According to DFT (r2SCAN), Mg2Sc2O5 (space group C2/c) has an E_form of -3.38 eV per atom. At the hybrid DFT (HSE06) level, MgPt3O6 (space group Cmmm) shows a calculated smallest direct band-gap energy Eg,dir of 1.37 eV. At the r2SCAN+rVV10 level, Zr5TiMo12O47Se (space group No. 8) shows a shear modulus of 20 GPa and an elastic modulus of 48 GPa. According to r2SCAN+rVV10, a neutral Ag monovacancy in KAgSe (space group No. 194) (Ag-rich regime) has a ΔEf of 0.22 eV. According to r2SCAN+rVV10, the (114) facet of Os5Ga2Si6 (space group No. 98) (remark: perhaps lowered by a distortion) has a surface energy per unit area of 2.44 J/m^2. According to r2SCAN+rVV10, BaBi2Ru8O24 (space group No. 11) has a compression modulus of 95 GPa. According to RPBE, the (001) facet of AgCu3O4 (space group No. 10) (remark: on (001), next to Ag and O) has an Ea(H2(g) dissociative adsorption, RPBE) of 0.72 eV, a transition-state energy ETS for dissociative adsorption of H2 with the RPBE functional of 0.72 eV and a dissociative chemisorption energy of H2 with fragments on neighbouring sites at the RPBE level of -0.13 eV. According to r2SCAN+rVV10, the (001) facet of Ag2CdSnSe2S2 (space group No. 5) has an adsorption energy (Ead) of an intact H2S molecule with the exchange-correlation functional employed of -0.85 eV. According to a search for surface states (r2SCAN+rVV10), AgZn2AlTe4 (space group No. 121) (remark: may differ on a face or cut of like energy) has a calculated total extent of surface states into the band gap of 0.00 eV, a calculated energy by which filled surface states extend into the bandgap of 0.00 eV and a calculated extent of unoccupied surface states into the band gap of 0.00 eV. At the DFT (r2SCAN) level, TiMnCoNiSb2 (space group No. 160) (remark: the magnetic order is undecided) shows a net magnetic moment μ of 0.67 μB per atom. At the r2SCAN+rVV10 level, In2SeS2 (space group Cc) shows an E_form of -0.69 eV per atom. According to DFT (r2SCAN), Sm3Pd3Ga8 (space group No. 71) has an E_form of -0.79 eV per atom. At the r2SCAN+rVV10 level, Cs3Sc8Zr4O8N8 (space group No. 8) shows an average volume per atom of 14.1 Å^3/atom. At the DFT (r2SCAN) level, Rb7Bi4Hf3TaO18 (space group No. 6) shows a compression modulus of 47 GPa. At the DFT (r2SCAN) level, the (110) facet of CuSn4S8 (space group No. 216) shows a surface energy per unit area of 0.19 J/m^2. At the hybrid DFT (HSE06) level, Cs4TiO4 (space group No. 14) shows a calculated bandgap of 4.42 eV. At the DFT (r2SCAN) level, the (210) facet of MgWRuOs (space group No. 216) shows a surface energy per unit area of 3.11 J/m^2. According to DFT (r2SCAN), Mn3FeAl2Ta2N8 (space group No. 7) has a calculated bandgap of 0.66 eV. According to r2SCAN+D4, Ge4Te5 (space group No. 164) has a theoretical density of 6.26 g cm⁻³, an energy relative to the most stable decomposition products of 33 meV per atom and a density of states at the Fermi level of 0.58 per eV per atom. At the r2SCAN+rVV10 level, the (10-10) facet of Er6Pd2Pt (space group No. 189) shows a surface energy per unit area of 1.32 J/m^2. At the DFT (r2SCAN) level, the (101) surface of FeSn4 (space group P4/mmm) shows a work function φ of 4.17 eV. According to r2SCAN+U, Ni10Co5O16 (space group R-3m) has an average volume per atom of 9.4 Å^3/atom. At the DFT (PBEsol) level, ScCoAl (space group No. 62) shows an average volume per atom of 15.2 Å^3/atom. At the DFT (PBEsol) level, the (110) facet of MgCd2BeTe4 (space group No. 82) (remark: perhaps lowered by a distortion) shows a surface energy per unit area of 0.60 J/m^2.